First-principles data

Crystal	Space group	Case	Method	Largest local magnetic moment (spin contribution) [μ_B]
orthorhombic FeO₈ScTa₂	Imm2, No. 44	cell parameters taken from ScAlTa₂O₈	GGA-PBE	4.003